DFT results

[hybrid DFT (HSE06)] wurtzite AlN in P63mc, O on N's site next to Sc on Al's site, charge 0, spin 1/2, about C1 symmetry, nucleus: Al with 4 N at 1.87 to 1.91 Å, 3.0 Å from the atom with the most spin: quadrupole coupling constant C_Q(²⁷Al) = -2.36 MHz, electric field gradient asymmetry parameter = 0.38, spin density integrated over the atom's Voronoi cell = 0.063 electrons, s-orbital spin population in the atom's PAW sphere = -0.001 electrons, spin-up minus spin-down p occupation in the atom's PAW sphere = 0.005 electrons, d-projected spin magnetization within the atom's PAW sphere = 0.007 electrons